Simulation summary

r²SCAN+rVV10 predicts that the reaction O-B(OEt)2* + H2O → O-B(OH)(OEt)* + EtOH (co-reactant's ligand exchange; following O-H* + B(OEt)3 → O-B(OEt)2* + EtOH; the grafted B is bonded to one O of the surface) on (101) face of α-cristobalite (SiO2) bearing 4.9 single silanols (≡Si–OH) per square nanometre (1.63 nm² cell) (remark: not checked against measurements) has an adsorption energy before reaction (negative if bound) of -0.74 eV, a reaction energy (from the separated reactants to the separated products) of 0.31 eV, a reaction energy (from the separated reactants to the separated products, at the best site found) of 0.08 eV, a reaction energy (from the separated reactants to the adsorbed products, before desorption) of -0.60 eV and a desorption energy of the gaseous product of 0.91 eV.